First-principles data

LDA run on ZnPI (Cmcm) finished: mean atomic volume = 26 Å3/atom
r2SCAN run on Nb3Ta2CN4 (P3m1) finished: mean atomic volume = 11 Å3/atom
r2SCAN run on GaSc2YN4 (Cmmm), -2.4% biaxial strain in the (001) plane finished: mean atomic volume = 11 Å3/atom
SG4 run on AlPd2Y3 (P4/mmm) finished: mean atomic volume = 22 Å3/atom